DFT results

* TS for inward diffusion of O at Si-terminated Mo3Si(110), 10.3 oxygen adatoms per square nanometer (7 per cell), all left on the surface but the most weakly bound, which is between its best surface site and its best buried site no deeper than 2.15 Å: rev-vdW-DF2 lower of the two O vibrational frequencies perpendicular to the path (host atoms fixed) 460 cm-1, O local vibrational mode (LVM) frequency, higher of two normal to the migration path, host frozen 680 cm-1
* subsurface interstitial O under the Si-terminated C49-TiSi2(021) surface, axes a < c < b, 1.2 O atoms/nm², most stable site 2.37 to 4.73 Å deep: rev-vdW-DF2 (remark: the real surface would probably be partly covered by its own adatoms) O vib. freq. (fixed host, min. of 3 modes) 319 cm-1, O local vibrational mode (LVM) frequency, middle of three, host frozen 488 cm-1, highest of the three O normal-mode frequencies in a rigid host 600 cm-1
* single O atom inserted into amorphous NbN, single cell, most stable site, neighbours Nb 2.09, 2.17, 2.19, 2.26, 2.35 Å: r²SCAN (remark: a learned potential made the glass) ω_min of the three O vibrational modes in the frozen-host approximation 319 cm-1, vibrational wavenumber of O in the frozen host (intermediate of three modes) 441 cm-1, highest of the three normal-mode frequencies of oxygen in a rigid host 606 cm-1
* O adsorbed on Ni/Si-terminated NiSi(010), axes b < a < c, the most weakly bound atom of an adsorbed layer of 5.2 O atoms/nm² (3 per cell), with the others left on the surface, most stable site: rev-vdW-DF2 O vib. freq. (fixed host, min. of 3 modes) 221 cm-1, O local vibrational mode (LVM) frequency, middle of three, host frozen 432 cm-1, highest of the three O normal-mode frequencies in a rigid host 583 cm-1
* subsurface interstitial O under the Si-terminated MnP-type RhSi(011) surface, b shortest, c longest (b < a < c), O layer of 5.1 nm⁻², 4 per cell, least tightly bound atom in the most stable site between 2.15 and 4.3 Å below the surface, with the others still on the surface: rev-vdW-DF2 (remark: a host atom moved far off its site) O vib. freq. (fixed host, min. of 3 modes) 307 cm-1, O local vibrational mode (LVM) frequency, middle of three, host frozen 386 cm-1, highest of the three O normal-mode frequencies in a rigid host 527 cm-1